When the (11-20) surface of Ta2Nb2Ru [R-3m] is calculated with DFT (r2SCAN) (remark: on (11−20), O next to Nb, H to Nb, Ru and Ta), the barrier to splitting adsorbed H2O in r2SCAN is 0.31 eV, the transition-state energy for splitting H2O in r2SCAN is -0.541 eV and the energy of H2O's fragments side by side in r2SCAN is -2.50 eV.
We ran DFT (r2SCAN) on the (110) surface of Cu2HfSn [Fm-3m] (remark: on (110), O next to Hf, H to Cu and Hf) and found that its barrier to splitting adsorbed H2O in r2SCAN is 0.46 eV, its transition-state energy for splitting H2O in r2SCAN is -0.577 eV and its energy of H2O's fragments side by side in r2SCAN is -2.30 eV.
We ran DFT (r2SCAN) on a (1 2 1)-oriented surface of Ag1 Cu4 [I4/m, #87] (remark: on (121), next to Cu) and found that its barrier to splitting adsorbed H2O in r2SCAN is 1.17 eV, its barrier to splitting gaseous H2O in r2SCAN is 0.85 eV, its energy of H2O's fragments side by side in r2SCAN is -0.56 eV and its transition-state energy for splitting H2O in r2SCAN is 0.851 eV.
When a (1 0 3)-oriented surface of C2 Hf1 Ta2 [Immm, #71] is calculated with DFT (r2SCAN) (remark: on (103), O nearest to Hf and Ta, H to Hf), the barrier to splitting adsorbed H2O in r2SCAN is 0.33 eV and the transition-state energy for splitting H2O in r2SCAN is -0.416 eV.
When the (111) surface of Ba2NiWO6 [Fm-3m] is calculated with DFT (r2SCAN) (remark: on (111), O next to Ba and Ni, H to Ba, Ni and O), the barrier to splitting adsorbed H2O in r2SCAN is 0.22 eV and the transition-state energy for splitting H2O in r2SCAN is -0.55 eV.
When a (10-14)-oriented surface of Ba1 Ga1 Ge1 [P6_3/mmc, #194] is calculated with DFT (r2SCAN) (remark: on (10−14), O next to Ba, H to Ba and Ge), the barrier to splitting adsorbed H2O in r2SCAN is 0.22 eV and the transition-state energy for splitting H2O in r2SCAN is -0.576 eV.
When a (1 0 5)-oriented surface of Co3 Fe2 [I4/mmm, #139] is calculated with DFT (r2SCAN) (remark: on (105), nearest to Co), the barrier to splitting adsorbed H2O in r2SCAN is 0.66 eV, the barrier to splitting gaseous H2O in r2SCAN is 0.14 eV and the transition-state energy for splitting H2O in r2SCAN is 0.143 eV.
We ran DFT (r2SCAN) on a (2 1 0)-oriented surface of Au1 Ce1 Zn1 [Pnma, #62] (remark: on (210), O next to Ce, H to Au and Ce) and found that its barrier to splitting adsorbed H2O in r2SCAN is 0.42 eV, its energy of H2O's fragments side by side in r2SCAN is -1.88 eV and its transition-state energy for splitting H2O in r2SCAN is -0.419 eV.
When a (11-23)-oriented surface of N2 Ti3 [R-3c, #167] is calculated with DFT (r2SCAN) (remark: on (11−23), O nearest to Ti, H to N), the barrier to splitting adsorbed H2O in r2SCAN is 0.01 eV and the transition-state energy for splitting H2O in r2SCAN is -1.361 eV.
We ran DFT (r2SCAN) on a (1 1 0)-oriented surface of B4 La1 Ru4 [P4_2/n, #86] (remark: on (110), O next to La, H to La and Ru) and found that its barrier to splitting adsorbed H2O in r2SCAN is 0.40 eV, its energy of H2O's fragments side by side in r2SCAN is -1.83 eV and its transition-state energy for splitting H2O in r2SCAN is -0.762 eV.
We ran DFT (r2SCAN) on a (1 0 0)-oriented surface of B2 Li1 Ru2 [Cmmm, #65] (remark: on (100), nearest to Ru) and found that its barrier to splitting adsorbed H2O in r2SCAN is 0.14 eV and its transition-state energy for splitting H2O in r2SCAN is -0.791 eV.
We ran DFT (r2SCAN) on a (0 0 1)-oriented surface of Mn2 N1 Zn1 [Cmcm, #63] (remark: on (001), next to Mn and Zn) and found that its barrier to splitting adsorbed H2O in r2SCAN is 0.64 eV, its barrier to splitting gaseous H2O in r2SCAN is 0.19 eV, its energy of H2O's fragments side by side in r2SCAN is -1.19 eV and its transition-state energy for splitting H2O in r2SCAN is 0.187 eV.
We ran DFT (r2SCAN) on a (1 0 0)-oriented surface of Cu6 Se8 Ti1 V1 [F-43m, #216] (remark: on (100), O next to Cu, H to Se) and found that its barrier to splitting adsorbed H2O in r2SCAN is 1.84 eV, its barrier to splitting gaseous H2O in r2SCAN is 0.90 eV, its energy of H2O's fragments side by side in r2SCAN is 0.87 eV and its transition-state energy for splitting H2O in r2SCAN is 0.896 eV.
We ran DFT (r2SCAN) on a (10-12)-oriented surface of Ni3 Si1 Ti2 [P6_3/mmc, #194] (remark: on (10−12), nearest to Ni and Ti) and found that its barrier to splitting adsorbed H2O in r2SCAN is 0.25 eV, its energy of H2O's fragments side by side in r2SCAN is -2.59 eV and its transition-state energy for splitting H2O in r2SCAN is -0.772 eV.
When a (11-20)-oriented surface of Nb1 W4 [R-3m, #166] is calculated with DFT (r2SCAN) (remark: on (11−20), O next to Nb and W, H to W), the barrier to splitting adsorbed H2O in r2SCAN is 0.46 eV, the transition-state energy for splitting H2O in r2SCAN is -0.371 eV and the energy of H2O's fragments side by side in r2SCAN is -2.34 eV.
We ran DFT (r2SCAN) on a (11-21)-oriented surface of Cu4 Ge2 Zr3 [P-62m, #189] (remark: on the Cu side of (11−21), O next to Zr, H to Cu and Zr) and found that its barrier to splitting adsorbed H2O in r2SCAN is 0.33 eV, its transition-state energy for splitting H2O in r2SCAN is -0.808 eV and its energy of H2O's fragments side by side in r2SCAN is -3.32 eV.
When a (1 0 0)-oriented surface of N1 Sn1 Zr3 [Pm-3m, #221] is calculated with DFT (r2SCAN) (remark: on the Zr2N side of (100), O next to Zr, H to N and Zr), the barrier to splitting adsorbed H2O in r2SCAN is 0.25 eV and the transition-state energy for splitting H2O in r2SCAN is -0.487 eV.
We ran DFT (r2SCAN) on a (10-14)-oriented surface of C2 Ta1 Zr1 [R-3m, #166] (remark: on (10−14), O next to Zr, H to C and Zr) and found that its barrier to splitting adsorbed H2O in r2SCAN is 0.36 eV and its transition-state energy for splitting H2O in r2SCAN is -0.362 eV.
When a (1 1 1)-oriented surface of B1 Nb1 W1 [Cmcm, #63] is calculated with DFT (r2SCAN) (remark: on (111), next to Nb and W), the barrier to splitting adsorbed H2O in r2SCAN is 0.52 eV, the energy of H2O's fragments side by side in r2SCAN is -2.73 eV and the transition-state energy for splitting H2O in r2SCAN is -0.412 eV.
When a (0 0 1)-oriented surface of B1 Ba1 Ru1 [P4/nmm, #129] is calculated with DFT (r2SCAN) (remark: on (001), nearest to Ba), the barrier to splitting adsorbed H2O in r2SCAN is 0.40 eV, the energy of H2O's fragments side by side in r2SCAN is -2.87 eV and the transition-state energy for splitting H2O in r2SCAN is -0.255 eV.
When a (10-14)-oriented surface of N2 Sc1 Zr1 [R-3m, #166] is calculated with DFT (r2SCAN) (remark: on (10−14), O next to Zr, H to N and Zr), the barrier to splitting adsorbed H2O in r2SCAN is 0.11 eV and the transition-state energy for splitting H2O in r2SCAN is -0.513 eV.
When a (10-10)-oriented surface of delta-AuSn is calculated with DFT (r2SCAN) (remark: on (10−10), O next to Sn, H to Au), the barrier to splitting adsorbed H2O in r2SCAN is 1.09 eV, the barrier to splitting gaseous H2O in r2SCAN is 0.84 eV, the energy of H2O's fragments side by side in r2SCAN is 0.29 eV and the transition-state energy for splitting H2O in r2SCAN is 0.843 eV.
We ran DFT (r2SCAN) on a (11-21)-oriented surface of hexagonal vanadium disilicide (remark: on (11−21), O next to V, H to Si and V) and found that its barrier to splitting adsorbed H2O in r2SCAN is 0.82 eV, its energy of H2O's fragments side by side in r2SCAN is -1.21 eV and its transition-state energy for splitting H2O in r2SCAN is -0.078 eV.
We ran DFT (r2SCAN) on a (0 1 0)-oriented surface of La1 Ni4 Pt1 [Cmmm, #65] (remark: on the LaPt side of (010), O next to La, H to La and Pt) and found that its barrier to splitting adsorbed H2O in r2SCAN is 0.02 eV and its transition-state energy for splitting H2O in r2SCAN is -0.792 eV.